gaseous Ru(EtCp)Et(CO)2 (name: dicarbonyl(ethyl)(ethylcyclopentadienyl)ruthenium) was studied in binary-encounter-Bethe (BEB) theory on G0W0 levels//ωB97X-D3(BJ) (remark: not checked against measurements), where its total electron ionization cross section at 70 eV equals 36.2 Å², its total electron ionization cross section at 100 eV equals 35.5 Å², its total electron ionization cross section at 200 eV equals 28.5 Å², its total electron ionization cross section at 500 eV equals 16.9 Å² and its total electron ionization cross section at 1000 eV equals 10.3 Å².
C at an interstitial site (C_i) in monoclinic zirconium dioxide (net spin 1 μB at charge -3 and 0 μB at charge -4, in a metastable form at charge -3) was studied in r2SCAN meta-GGA (remark: one charge is never the lowest (negative U); the same atoms are lower as another defect; the host also self-traps holes; such values missed their lab check), where its free-to-bound emission linewidth at 0 K (hole capture in charge state -4) equals 0.43 eV.
The band of the O-H stretch of OH bonded to Ga and In (one mode per cell) at the reacting site before the step O-H* + Si2Cl6 → O-Si(SiCl3)Cl2* + HCl (SiCl3 = trichlorosilyl) on amorphous InGaZnO4 with 6.9 OH per nm² (1.2 nm² cell) was studied in r2SCAN+rVV10 (remark: one small patch, and a learned potential made the glass), where its avg. bond length (stretching bonds) equals 0.965 Å and its Cartesian force constant of the bonded pair projected onto the bond axis equals 48.9 eV/Å².
A random distribution of Br on the Ir sublattice of iridium (Fm-3m) (2.9 per 100 lattice sites, atoms at rest, averaged over directions) was studied in LDA + Kubo-Greenwood on PBEsol geometries, where its residual resistivity ρ0 equals 14.8 μΩ·cm and its concentration-normalised residual resistivity of the defects equals 5.1 μΩ cm per % of sites.
An O atom (in C12H21O5Ti; bonded to C and Ti; accepting an H bond from O; one of 2 alike) of the adsorbed product of the step O-Ti(C5Me5)(OMe)2* + O3 → O-Ti(OMe)2(C5Me5O3)* (earlier: Ti(C5Me5)(OMe)3 binds at O-H and loses OMe as MeOH) on SiO2(101) (α-cristobalite, single SiOH: 4.9 nm⁻²) (coverage 0.61 per nm²) was studied in r2SCAN+rVV10 (remark: the product may have lower forms), where its O–C bond length equals 1.41 Å, its O–Ti bond length equals 1.83 Å, its length of the hydrogen bond accepted from oxygen, measured between H and the acceptor equals 1.69 Å and its height h above the top non-H atom of the adsorbate-free slab equals 1.6 Å.
The reaction O-Hf(NMe2)3* + O → O-HfO(NMe2)2* + NMe2 (ligand's substitution by a radical; following O-H* + Hf(NMe2)4 → O-Hf(NMe2)3* + HNMe2; the grafted Hf is bonded to two O of the surface) on hydroxylated monoclinic HfO2(-111) with 2.3×10¹⁴ cm⁻² terminal and 2.3×10¹⁴ cm⁻² bridging OH groups (1.31 nm² cell) was studied in HSE06-D3(BJ)//r2SCAN+rVV10 (remark: not checked against measurements), where its net reaction energy including product desorption, from separated reactants to separated products equals -0.82 eV.
A surface W atom (bonded to 10 W, and to O and 2 N of the adsorbate; 0.1 Å above the adsorbate-free surface's top heavy atom) beside intact adsorbed N2O on clean W(110) (coverage 0.88 per nm²) was studied in PBEsol ΔSCF on r2SCAN+rVV10 geometries (remark: its lab check passed, but had no case like this; at best metastable, as a reacted form is lower), where its binding energy of the W 4f7/2 photoemission line (zero at the Fermi level, calibrated using one measured line) equals 31.68 eV and its tungsten 4f7/2 core-electron binding energy shift (ΔCEBE) from the same level in the substrate equals 0.29 eV.
F on O's site next to P on Si's site in HfSiO4 (I41/amd) (charge 0, atom: Hf with 7 O at 2.10 to 2.26 Å and 1 F at 2.20 Å, 2.2 Å from the defect) was studied in r2SCAN meta-GGA, where its ground-state q_Bader(Hf) equals 2.77 e and its Bader charge difference Δq of Hf (defective minus pristine crystal) equals 0.03 e.
CH3* on Cl-precovered Mo(110), 5.3 Cl nm⁻² (1.12 nm² cell) was studied in rev-vdW-DF2 (remark: this method missed its lab check on clean surfaces; the layer rearranges into a higher form than its reference, and a lower one may exist), where its Ead (negative = bound) equals -2.08 eV and its shift in adsorption energy vs. the clean surface (positive if weaker) equals 0.61 eV.
Within RPBE//rev-vdW-DF2, the surface reaction Al(C2H5)I2* → Al(C2H5)I* + I* over η2-CuAl(001) (Al/Cu termination, b < c < a setting) (remark: this method puts whole depositions too far uphill) is found to have a reaction energy at infinite separation of the adsorbed species of 0.10 eV.
gaseous Mg(OMe)2 (name: dimethoxomagnesium) was studied in binary-encounter-Bethe (BEB) theory on G0W0 levels//ωB97X-D3(BJ) (remark: this method missed its lab check), where its peak total electron-impact ionisation cross-section equals 12.8 Å².
Zr_W defect in a free-standing 2H-WTe2 monolayer was studied in dielectric-dependent range-separated hybrid r2SCAN (remark: a charge is only barely stable; such values missed their lab check), where its ε(0/+) − Ev equals 0.12 eV, its Ec − ε(0/+) equals 1.78 eV and its vacuum-aligned ε(+1/0) equals -5.08 eV.
Within r2SCAN+rVV10//rev-vdW-DF2, CCHCHCC* on O-precovered Rh(211), 16.9 O nm⁻² (1.07 nm² cell) (remark: the same calculation in rev-vdW-DF2 missed its lab check on clean surfaces; the surface itself rearranges; the energy of spin polarization is rev-vdW-DF2's; the layer rearranges into a higher form than its reference, and a lower one may exist; the layer has a lower arrangement that the search missed; may include a further rebuilding of the surface; the layer is metastable; the slab's lower magnetic state isn't used) is found to have an energy of formation from CH4(g) and H2(g) of 7.93 eV and a shift in adsorption energy vs. the clean surface (positive if weaker) of 2.53 eV.
Within HSE06 on r2SCAN geometries, an O atom (bonded to 4 In at 2.11 to 2.30 Å) in amorphous indium zinc oxide with an atomic In:Zn ratio of 2:1 (defect-free, quenched sample 3) (remark: such values missed their lab check; a learned potential made the glass) is found to have a ¹⁷O NMR quadrupolar coupling parameter C_Q of 2.02 MHz.
Within HISS, an Al-site vacancy (V_Al) in rhombohedral LAO (net spin 1 μB at charge 0 and 0 μB at charge -1) (remark: the same atoms are lower as another defect; one charge is never the lowest (negative U); this method missed its lab check) is found to have an ε(−/0) − Ev of 1.64 eV and an Ec − ε(−/0) of 4.52 eV.
Within r2SCAN on HSE06 geometries, a complex of a Cl dopant on a C site and a vanadium dopant on a Si site in 4H-silicon carbide (P63mc) (4H polytype, charge -1, spin 3/2, on the hexagonal site of C and the hexagonal site of Si, about Cs symmetry, nucleus: Cl with 2 Si at 2.19 to 2.20 Å and 1 V at 2.34 Å, part of the defect, 2.34 Å from the atom with the most spin) is found to have a Voronoi spin population of the atom of 0.105 electrons.
Within DFT (PBEsol), the band of the skeletal bend at CH bonded to two C and Ru (mixed with the Ru-C stretch of CH bonded to two C and Ru; the lower in wavenumber of 2 such; 2 modes per cell) at the reacting site before the step C5H5* + H* → CpH (earlier: CpH dissociates at a bond to H) on clean Ru(0001) (1.0 nm² cell) (remark: not checked against measurements) is found to have a surface-normal component of the infrared intensity per cell of 0.4 km/mol.
Within r2SCAN meta-GGA, an H atom (neighbours Zn at 1.63 Å (which has 3 O), Zn at 1.67 Å (3 O); nearest O at 2.41 and 2.85 Å) at an O vacancy with one H 3.4 Å away (charge -1; as H on metal; the missing O was bonded to 1 Ga and 2 Zn; the metals nearest to the vacant site are Zn at 1.6 Å, Zn at 1.7 Å, Zn at 2.1 Å, Zn at 2.2 Å and Zn at 3.3 Å) in a-InGaZnO (In:Ga:Zn = 1:1:4) (remark: such values missed their lab check, which had only other elements; a learned potential made the glass; it may ionize in a larger cell; metals trap two of the electrons, and in HSE06 such forms are almost never as stable as charge +1; includes a lasting rearrangement of the glass) is found to have a quadrupolar coupling C_Q(²H) of 0.079 MHz and an electric-field-gradient (EFG) asymmetry η of 0.20.
Within binary-encounter-Bethe (BEB) theory on G0W0 levels//ωB97X-D3(BJ), gaseous (SiMeCl2)2 (name: 1,1,2,2-tetrachloro-1,2-dimethyldisilane) (remark: not checked against measurements) is found to have an electron-impact ionization rate constant (Maxwellian EEDF, Te = 2 eV) of 4.5e-16 m³/s, an electron-impact ionization rate constant (Maxwellian EEDF, Te = 3 eV) of 4.4e-15 m³/s, an electron-impact ionization rate constant (Maxwellian EEDF, Te = 5 eV) of 3.3e-14 m³/s and an electron-impact ionization rate constant (Maxwellian EEDF, Te = 10 eV) of 1.8e-13 m³/s.
A Zn atom (bonded to 5 O at 2.00 to 2.32 Å) in amorphous indium zinc oxide with an atomic In:Zn ratio of 1:1 (defect-free, quenched sample 6) was studied in r2SCAN meta-GGA (remark: such values missed their lab check; a learned potential made the glass), where its C_Q (e²qQ/h) of ⁶⁷Zn equals -17.6 MHz and its electric-field-gradient (EFG) asymmetry η equals 0.47.
The etch step (*N)3Si(NH2) + HCl(g) → (*N)3SiCl + NH3(g) (HCl replacing NH2) on (10-10) surface of β-Si3N4 terminated by NH2 (4.5 nm⁻²) and NH (4.5 nm⁻²) (1.32 nm² cell) was studied in r2SCAN+rVV10 (remark: the saddle covers only a later part of the step), where its ZPE correction to ETS (referenced to the separated reactants) equals 0.19 eV.
A free-standing (0001) slab, 1.86 nm thick, of titanium (P63/mmc) (8 atomic layers, 300 K, current along [1-100]) was studied in PBEsol on rescaled r2SCAN geometries (remark: not checked against measurements; functionals differ widely on its moments), where its G_ball/W equals 19.5 G₀/nm, its area-specific ballistic conductance G_bal/A equals 0.825 ×10¹⁵ S/m², its specific ballistic conductance (G/A) divided by its bulk value equals 1.31, its σ/σ_bulk in the constant relaxation time approximation with τ = τ_bulk equals 1.03 and its majority-spin fraction of the ballistic conductance equals 50 %.
Within r2SCAN+rVV10, a tetragonal P4mm BaTiO3(001) ferroelectric capacitor with Al(001) electrodes under short-circuit boundary conditions (16 cation planes thick, ending in TiO2 below and BaO above, fcc Al strained to fit the film, started as one domain, polarized toward the top interface, polarity named as it started) (remark: not checked against measurements; the film split into two opposed domains, so its polarization and field are only means; an electrode reconstructed; carriers spilled into the film in r2SCAN+rVV10, so barriers and fields reflect a pinned band edge, not the interface; rough, as the potential in the film isn't linear) is found to have a dielectric displacement at the film centre of -1.1 μC cm⁻².
The reaction Ga* + 3 F* + 2 HCOOH(g) → Ga vacancy + GaF(HCOO)2(g) + 2 HF(g) at a top Ga atom (originally bonded to 6 F) on GaF3(01-12) at its sixfold site (2.01 nm² cell) was studied in ωB97M-V//r2SCAN+rVV10 (remark: r2SCAN+rVV10 missed its lab check on which materials etch), where its overall ΔE per removed atom equals 3.83 eV.